First-principles data

Calculations on the (100) surface plane of InAlSb2 in P-4m2 (11.2 Å film) with HSE yield an electron affinity (EA) of 3.94 eV. With SevenNet-0 (machine-learned potential), we obtain for MnPt4Co4 in I4/mmm a C44 of 69.58 GPa, a highest Gamma-point phonon wavenumber of the calculated cell of 223.0 cm^-1, a Voigt-Reuss-Hill Poisson ratio ν_VRH of 0.370, a longitudinal acoustic velocity (polycrystalline average) of 4.195 km s⁻¹, a transverse elastic wave velocity in the polycrystal of 1.904 km s⁻¹ and a θD from the mean sound velocity of 269.1 K. With r²SCAN+D3(BJ), we obtain for a 2D slab of HfTiSnS6 in Cm (1 layer) an electron effective mass m* of 0.60 m_0. Calculations on N substituting for Se in rock-salt PbSe in Fm-3m (1 in 16) with r²SCAN yield an energy of substitution of 3.95 eV. Calculations on yttrium substituting for lanthanum in La2Cu3Ga4Al in P-4m2 (1 in 8) with r²SCAN+SOC yield a density of states within about 0.4 eV of the Fermi energy of 0.410 states/eV per atom. With GGA-PBEsol, we obtain for the (110) surface plane of NbRh2Al3 in P4/mmm (4.2 Å film) a density of states within about 0.2 eV of the Fermi energy of 0.440 states/eV per atom. With TASK, we obtain for the (11-20) surface plane of HgSnSe in P3m1 (10.3 Å film) a calculated Eg of 1.66 eV. Calculations on NbV2S6 in P-31m with DFT-LDA yield a density of states within about 0.4 eV of the Fermi energy of 0.709 states/eV per atom, a spin polarization around the Fermi energy of 8.84 % and a largest on-site spin moment of 0.426 μ_B. Calculations on Si substituting for V in A15 V3Ge in Pm-3n (1 in 24) with r²SCAN-L yield a density of states within about 0.4 eV of the Fermi energy of 1.029 states/eV per atom. Calculations on MnFeAl2 in Fm-3m with optPBE-vdW yield a V/N of 12.4 Å3/atom. With GGA-PBEsol, we obtain for the (110) surface plane of VFeGa in I4mm (10.0 Å film) an E_vac − EF of 4.74 eV. With HSE, we obtain for a neutral vacant tellurium site (next to 1 Sn and 3 V) in V3CrSnTe8 in R3m (26-atom cell) a net spin magnetic moment per cell of 18 μ_B and a largest on-site spin moment of 3.498 μ_B.